Computed values

* CaCP2 (space group R-3m): PBEsol (remark: without LO-TO splitting) highest optical phonon frequency at Γ 1286 cm⁻¹
* hexagonal diamond Si (space group P63/mmc): revPBE hole effective mass (harmonic mean over directions) 0.258 m0 [measured: Si (phase not stated): hole mass = 0.16 m_e (smallest effective mass)]
* RuRhAl2 (space group P4/mmm), periodic 2/2 multilayer: PBEsol atomic volume 13.1 A^3/atom
* ZnO, +0.75% [0001] uniaxial strain: PBEsol modulus of rigidity (Hill average) 39.92 GPa, modulus of elasticity (Hill average) 109.7 GPa, C11 200.8 GPa, C12 123.7 GPa, C13 109.4 GPa [measured: unstrained ZnO (P63mc): Young's modulus = 122 GPa (single crystal), C11 = 210 GPa (single crystal); unstrained ZnO (hexagonal, P63mc): shear modulus = 45 GPa (293 K, polycrystal average from single-crystal data); unstrained ZnO (zincite, P63mc): C12 = 121.1 GPa (single crystal, 298 K), C13 = 104 GPa (single crystal, 298 K)]